Computed values

r2SCAN predicts that Ge2Si2C (010) (space group Cm) (film 5.4 angstroms in thickness) has an average nearest-neighbor distance of 2.037 Å, a geometric slab thickness excluding atomic radii of 4.581 Å and a minimum nearest-neighbour distance of 1.778 Å.
r2SCAN gives the (001) surface of rock-salt YSe (space group Fm-3m) (5.7 Å film) an average nearest-neighbor distance of 2.883 Å, a geometric slab thickness excluding atomic radii of 3.471 Å and a minimum nearest-neighbour distance of 2.883 Å.
r2SCAN gives the (001) surface of triclinic IrTe2 (space group P-1) (8.5 Å film) an average nearest-neighbor distance of 2.598 Å, a geometric slab thickness excluding atomic radii of 6.263 Å and a minimum nearest-neighbour distance of 2.540 Å.
r2SCAN predicts that Hf2AsP (11-20) (space group R3m) (film 5.5 angstroms in thickness) has an average nearest-neighbor distance of 2.530 Å, a geometric slab thickness excluding atomic radii of 4.060 Å and a minimum nearest-neighbour distance of 2.443 Å.
HSE06 predicts that HgZn3Te4 (010) (space group Cm) (film 4.4 angstroms in thickness) has an average nearest-neighbor distance of 2.605 Å, a geometric slab thickness excluding atomic radii of 2.768 Å and a minimum nearest-neighbour distance of 2.578 Å.
r2SCAN predicts that the (010) surface of Zr2CoSi (space group Pmc21) (10.6 Å film) has an average nearest-neighbor distance of 2.493 Å, a geometric slab thickness excluding atomic radii of 9.249 Å and a minimum nearest-neighbour distance of 2.242 Å.
r2SCAN predicts that IrIn2O6 (001) (space group P4_2/mnm) (film 14.7 angstroms in thickness) has an average nearest-neighbor distance of 1.962 Å, a geometric slab thickness excluding atomic radii of 12.77 Å and a minimum nearest-neighbour distance of 1.878 Å.
PBEsol predicts that Mg2HgZnSe4 (100) (space group I-42m) (film 8.9 angstroms in thickness) has an average nearest-neighbor distance of 2.559 Å, a geometric slab thickness excluding atomic radii of 9.005 Å and a minimum nearest-neighbour distance of 2.423 Å.
PBEsol gives a thin (110)-oriented layer of Y3Zn2Ga (ca. 8 Å thick, outermost gallium exchanged for aluminum) an average nearest-neighbor distance of 2.989 Å, an out-of-plane distance between the outermost atoms of 5.133 Å and a nearest-neighbour distance from a substitution site to the rest of the slab of 3.066 Å.
r2SCAN gives Hf2CuGe2 (100) (space group C2/m) (film 8.9 angstroms in thickness) an average nearest-neighbor distance of 2.569 Å, a geometric slab thickness excluding atomic radii of 8.129 Å and a minimum nearest-neighbour distance of 2.388 Å.
r2SCAN+D3(BJ) gives a sheet of GeSeTe (space group Pmm2) (1 layer) an average nearest-neighbor distance of 2.461 Å, an out-of-plane distance between the outermost atoms of 3.174 Å, a unit cell dimension a of 3.756 Å and a unit-cell edge length b of 3.931 Å.
r2SCAN predicts that the (110) surface of VMn2Ga (space group Fm-3m) (4.1 Å film) (remark: doubtful) has an average nearest-neighbor distance of 2.597 Å, a geometric slab thickness excluding atomic radii of 2.437 Å and a minimum nearest-neighbour distance of 2.580 Å.
r2SCAN gives Sc4HfAl2 (11-20) (space group R-3m) (film 9.6 angstroms in thickness) an average nearest-neighbor distance of 2.876 Å, a geometric slab thickness excluding atomic radii of 7.597 Å and a minimum nearest-neighbour distance of 2.782 Å.
r2SCAN gives WMo3 (110) (space group Fm-3m) (film 6.7 angstroms in thickness) an average nearest-neighbor distance of 2.661 Å, a geometric slab thickness excluding atomic radii of 4.323 Å and a minimum nearest-neighbour distance of 2.643 Å.
PBEsol predicts that CoNi (11-20) (space group P-6m2) (film 3.7 angstroms in thickness) has an average nearest-neighbor distance of 2.321 Å, a geometric slab thickness excluding atomic radii of 2.322 Å and a minimum nearest-neighbour distance of 2.247 Å.
PBEsol predicts that a thin (100)-oriented layer of CaMn2NP (approximately 7 Å thick, indexed in the ordered unit cell, with Fe on the outermost Mn sites) has an average nearest-neighbor distance of 1.979 Å, an out-of-plane distance between the outermost atoms of 5.337 Å and a nearest-neighbour distance from a substitution site to the rest of the slab of 1.688 Å.
r2SCAN predicts that the (001) surface of CoCu2Al4 (space group C2/m) (8.0 Å film) has an average nearest-neighbor distance of 2.472 Å, a geometric slab thickness excluding atomic radii of 6.558 Å and a minimum nearest-neighbour distance of 2.427 Å.
r2SCAN gives Rh3In (100) (space group I4/mmm) (film 3.9 angstroms in thickness) an average nearest-neighbor distance of 2.633 Å, a geometric slab thickness excluding atomic radii of 2.778 Å and a minimum nearest-neighbour distance of 2.582 Å.
r2SCAN gives Ru2CoCu (11-20) (space group P-6m2) (film 7.8 angstroms in thickness) an average nearest-neighbor distance of 2.474 Å, a geometric slab thickness excluding atomic radii of 6.410 Å and a minimum nearest-neighbour distance of 2.440 Å.
r2SCAN predicts that WSiC2 (11-20) (space group R3m) (film 4.6 angstroms in thickness) has an average nearest-neighbor distance of 1.866 Å, a geometric slab thickness excluding atomic radii of 3.285 Å and a minimum nearest-neighbour distance of 1.795 Å.
r2SCAN predicts that Ca2In3 (100) (space group Fdd2) (film 10.8 angstroms in thickness) has an average nearest-neighbor distance of 3.062 Å, a geometric slab thickness excluding atomic radii of 9.335 Å and a minimum nearest-neighbour distance of 2.924 Å.
PBEsol predicts that a thin (10-10)-oriented layer of Sr2RhGa6 (approximately 10 Å thick, indexed in the ordered unit cell, with Sn on the outermost Ga sites) has an average nearest-neighbor distance of 2.701 Å, an out-of-plane distance between the outermost atoms of 9.097 Å and a nearest-neighbour distance from a substitution site to the rest of the slab of 2.756 Å.
PBEsol gives AuCu3-type USn3 (111) (film 7.9 angstroms in thickness) (remark: not the ground state; doubtful) an average nearest-neighbor distance of 3.137 Å, a geometric slab thickness excluding atomic radii of 5.566 Å and a minimum nearest-neighbour distance of 3.068 Å.
r2SCAN+D3(BJ) predicts that a sheet of Na2ZrCl6 (space group R-3) (2 layers) has an average nearest-neighbor distance of 2.546 Å, an out-of-plane distance between the outermost atoms of 8.594 Å and a mean layer spacing of 5.755 Å.
PBEsol gives Ti4FeZn (110) (space group P4/mmm) (film 10.4 angstroms in thickness) an average nearest-neighbor distance of 2.566 Å, a geometric slab thickness excluding atomic radii of 8.220 Å and a minimum nearest-neighbour distance of 2.393 Å.
r2SCAN gives La2AsSe (110) (space group P4/mmm) (film 6.1 angstroms in thickness) an average nearest-neighbor distance of 3.005 Å, a geometric slab thickness excluding atomic radii of 3.275 Å and a minimum nearest-neighbour distance of 2.980 Å.
r2SCAN gives Ti2Ag5 (110) (space group I4/mmm) (film 10.2 angstroms in thickness) an average nearest-neighbor distance of 2.821 Å, a geometric slab thickness excluding atomic radii of 8.327 Å and a minimum nearest-neighbour distance of 2.724 Å.
PBEsol predicts that the (110) surface of RbUAuTe3 (space group Cmcm) (12.5 Å film) has an average nearest-neighbor distance of 2.898 Å, a geometric slab thickness excluding atomic radii of 11.29 Å and a minimum nearest-neighbour distance of 2.642 Å.
HSE06 gives BaMoO4 (100) (space group P2_1/m) (film 13.8 angstroms in thickness) an average nearest-neighbor distance of 1.902 Å, a geometric slab thickness excluding atomic radii of 12.21 Å and a minimum nearest-neighbour distance of 1.729 Å.
HSE06 predicts that RbSrSb (100) (space group P4/nmm) (film 14.0 angstroms in thickness) has an average nearest-neighbor distance of 3.370 Å, a geometric slab thickness excluding atomic radii of 11.43 Å and a minimum nearest-neighbour distance of 3.175 Å.
r2SCAN predicts that V5Si (100) (space group Cmmm) (film 8.1 angstroms in thickness) has an average nearest-neighbor distance of 2.481 Å, a geometric slab thickness excluding atomic radii of 6.207 Å and a minimum nearest-neighbour distance of 2.459 Å.
r2SCAN gives MgLaPt2Al2 (10-10) (space group P-3m1) (film 11.4 angstroms in thickness) an average nearest-neighbor distance of 2.636 Å, a geometric slab thickness excluding atomic radii of 10.10 Å and a minimum nearest-neighbour distance of 2.369 Å.